Calculated properties

With AM05, we obtain for Zr$_2$Ru (P$\bar{3}$m1, #164) (remark: doubtful: it includes the strain energy of another functional's geometry) a formation energy per atom of -0.28 eV atom⁻¹.